Computed values

| Compound | System | Functional | Remark | Length of the F–Mo bond [Å] | d(H···A) of the H-bond accepted from O [Å] | Vertical position with respect to the top non-H surface atom prior to adsorption [Å] |
|---|---|---|---|---|---|---|
| Si0.5Ge0.5(100) slab with one Si-bound OH and one Ge-bound H per dimer, alternating between the two sides of the row | F atom (in F6Mo; bonded to Mo; accepting an H bond from O; one of 5 alike) of reacted MoF6 (split into F5Mo (on Ge) and F (on Si)), surface coverage 0.82 nm⁻² | r2SCAN+rVV10 | one random arrangement of the alloy; other products may be lower | 1.89 | 1.87 | 0.8 |